Computed values

With r²SCAN+rVV10, we obtain for Pt3RhTe8 in R-3m an absorption of a small sphere in water (400 to 700 nm) of 14 μm²/μm³ and an absorption of a small sphere in water (700 to 1350 nm) of 4.6 μm²/μm³.